When the molybdenum ruthenium silicide MoRuSi2 [Pmm2, orthorhombic] is calculated with PBE (remark: doubtful: it includes the strain energy of another functional's geometry), the E_mix (ref. RuSi and MoSi, both P-6m2) is -37.85 meV/atom.